At the BEEF-vdW level, a (110)-oriented surface of barium yttrium molybdenum oxide Ba2YMoO6 in Fm-3m, no. 225 (11.8-Å-thick slab) (remark: doubtful: it includes the strain energy of another functional's geometry) shows a surface energy σ of 1.2 J/m^2.